With r²SCAN+U, we obtain for MnWF6 in R-3 a Mn spin moment magnitude (with SOC) of 4.27 μB, a W spin moment magnitude (with SOC) of 0.91 μB and a spin contribution to the total magnetic moment with SOC of 3.06 μB per formula unit.

With r2SCAN, we obtain for AgIrF6 in R-3 an Ir spin moment magnitude (with SOC) of 0.68 μB.

With r2SCAN, we obtain for tetragonal Tl2Ba2CuO6 in I4/mmm a Cu spin moment magnitude (with SOC) of 0.46 μB.

Calculations on orthorhombic Fe3Pt in Pmmm with r2SCAN yield a Pt spin moment magnitude (with SOC) of 0.46 μB and a spin contribution to the total magnetic moment with SOC of 9.23 μB per formula unit.

With r2SCAN, we obtain for orthorhombic V4CoPt5 in Pmmm a V spin moment magnitude (with SOC) of 1.16 μB and a Co spin moment magnitude (with SOC) of 1.92 μB.

Calculations on tetragonal Ra3Pa2O7 in I4/mmm with r2SCAN yield a Pa spin moment magnitude (with SOC) of 0.67 μB.

With r2SCAN, we obtain for U(BH4)3 in Fm-3c a U spin moment magnitude (with SOC) of 2.31 μB and a spin contribution to the total magnetic moment with SOC of 2.91 μB per formula unit.

With r2SCAN, we obtain for orthorhombic CoNiIr4 in Cmc21 a Co spin moment magnitude (with SOC) of 1.88 μB and a Ni spin moment magnitude (with SOC) of 0.37 μB.

With r2SCAN, we obtain for hexagonal U3MnSb5 in P63/mcm a U spin moment magnitude (with SOC) of 2.36 μB, a Mn spin moment magnitude (with SOC) of 4.10 μB and a spin contribution to the total magnetic moment with SOC of 11.54 μB per formula unit.

With r²SCAN+U, we obtain for Ba3Hf2MoO9 in C2/m a Mo spin moment magnitude (with SOC) of 1.09 μB.

With r2SCAN, we obtain for URu2Al10 in Cmcm a U spin moment magnitude (with SOC) of 2.26 μB.

With r2SCAN, we obtain for orthorhombic KFeUS3 in Cmcm a Fe spin moment magnitude (with SOC) of 2.92 μB, a U spin moment magnitude (with SOC) of 1.90 μB and a spin contribution to the total magnetic moment with SOC of 1.09 μB per formula unit.

With r²SCAN+U, we obtain for UPu2F8 in C2/m a U spin moment magnitude (with SOC) of 2.38 μB and a Pu spin moment magnitude (with SOC) of 4.60 μB.

With r²SCAN+U+rVV10, we obtain for monoclinic Fe2ICl6 in C2/c a Fe spin moment magnitude (with SOC) of 3.82 μB.

Calculations on tetragonal Ba2CuWO6 in I4/mmm with r2SCAN yield a Cu spin moment magnitude (with SOC) of 0.68 μB.

With r²SCAN+U, we obtain for trigonal MgMnSbO6 in P-31c a Mn spin moment magnitude (with SOC) of 2.58 μB, an O spin moment magnitude (with SOC) of 0.15 μB and a spin contribution to the total magnetic moment with SOC of 2.00 μB per formula unit.

With r2SCAN, we obtain for trigonal BiCuNpO6 in P-31c a Cu spin moment magnitude (with SOC) of 0.93 μB, a Np spin moment magnitude (with SOC) of 1.01 μB and an O spin moment magnitude (with SOC) of 0.18 μB.

Calculations on monoclinic K2U2SnSe6 in C2/m with r²SCAN+rVV10 yield a U spin moment magnitude (with SOC) of 1.90 μB and a spin contribution to the total magnetic moment with SOC of 3.77 μB per formula unit.

Calculations on TiTaMnCo in F-43m with r2SCAN yield a Mn spin moment magnitude (with SOC) of 0.17 μB, a Co spin moment magnitude (with SOC) of 1.33 μB and a spin contribution to the total magnetic moment with SOC of 1.06 μB per formula unit.

With r²SCAN+U+rVV10, we obtain for Tl3SrMn2Cl9 in P-3m1 a Mn spin moment magnitude (with SOC) of 4.42 μB.

Calculations on monoclinic ScIBr in P21/m with r²SCAN+rVV10 yield a Sc spin moment magnitude (with SOC) of 0.57 μB.

With r²SCAN+rVV10, we obtain for rhombohedral Ra3MnPaS6 in R-3c a Mn spin moment magnitude (with SOC) of 4.31 μB and a Pa spin moment magnitude (with SOC) of 0.76 μB.

With r2SCAN, we obtain for BaPa(PO4)2 in C2/c a Pa spin moment magnitude (with SOC) of 0.76 μB.

With r²SCAN+U, we obtain for monoclinic Ba2SrNpO6 in P21/c a Np spin moment magnitude (with SOC) of 0.98 μB.

With r2SCAN, we obtain for rhombohedral Na3Pu3TeS8 in R-3m a Pu spin moment magnitude (with SOC) of 4.56 μB and a spin contribution to the total magnetic moment with SOC of 14.55 μB per formula unit.

With r²SCAN+U, we obtain for monoclinic CuPtF6 in Cc a Cu spin moment magnitude (with SOC) of 0.81 μB and a spin contribution to the total magnetic moment with SOC of 0.99 μB per formula unit.

With r²SCAN+rVV10, we obtain for monoclinic InRuI6 in C2 a Ru spin moment magnitude (with SOC) of 0.71 μB and a spin contribution to the total magnetic moment with SOC of 0.97 μB per formula unit.

Calculations on TaMn4Al in F-43m with r2SCAN yield a Mn spin moment magnitude (with SOC) of 2.21 μB.

With r²SCAN+rVV10, we obtain for rhombohedral EuPaAs2 in R-3m a Eu spin moment magnitude (with SOC) of 6.69 μB and a Pa spin moment magnitude (with SOC) of 0.36 μB.

With r2SCAN, we obtain for cubic UPuFeRu in F-43m a U spin moment magnitude (with SOC) of 0.95 μB, a Pu spin moment magnitude (with SOC) of 4.19 μB, a Fe spin moment magnitude (with SOC) of 2.79 μB, a Ru spin moment magnitude (with SOC) of 0.56 μB and a spin contribution to the total magnetic moment with SOC of 2.52 μB per formula unit.

Calculations on cubic K4ZnPu3O12 in Im-3m with r²SCAN+U yield a Pu spin moment magnitude (with SOC) of 1.87 μB.

Calculations on monoclinic Ni2Ir in C2/m with r2SCAN yield an Ir spin moment magnitude (with SOC) of 0.54 μB and a spin contribution to the total magnetic moment with SOC of 1.92 μB per formula unit.